Computed values

With PBEsol, we obtain for tetragonal Hf3MoRu2 (space group P4/mmm) a phonon-limited resistivity at 300 K of 12.4 μΩ cm.
With PBEsol, we obtain for rock-salt TaC a phonon-limited resistivity at 300 K of 15.1 μΩ cm. In experiments on it, the resistivity is 30 μΩ cm (fcc, pyrolytic deposit).
With PBEsol, we obtain for hexagonal V3GaC2 (space group P63/mmc) a phonon-limited resistivity at 300 K of 23.7 μΩ cm.
With r2SCAN, we obtain for hexagonal NiCu (space group P-6m2) a phonon-limited resistivity at 300 K of 4.2 μΩ cm.
With PBEsol, we obtain for TiWInC (space group P-6m2) a phonon-limited resistivity at 300 K of 38.9 μΩ cm.
With PBEsol, we obtain for orthorhombic Cu2Ni (space group Cmcm) a phonon-limited resistivity at 300 K of 2.6 μΩ cm.
Calculations on tetragonal TaPt (space group P4/mmm) with r2SCAN yield a phonon-limited resistivity at 300 K of 10.0 μΩ cm.
With PBEsol, we obtain for IrPtGeSi (space group Pmn21) a phonon-limited resistivity at 300 K of 22.8 μΩ cm.
With r2SCAN, we obtain for tetragonal VMoN (space group P4/nmm) a phonon-limited resistivity at 300 K of 69.3 μΩ cm.
Calculations on cubic Y3InO (space group Pm-3m) (on the lattice of Y3AlO) with r2SCAN yield a phonon-limited resistivity at 300 K of 27.3 μΩ cm.
With r2SCAN, we obtain for rhombohedral ZrMo2N3 (space group R32) a phonon-limited resistivity at 300 K of 63.0 μΩ cm.
Calculations on Ca3PdAl3Ge2 (space group P-62m) with PBEsol yield a phonon-limited resistivity at 300 K of 31.1 μΩ cm.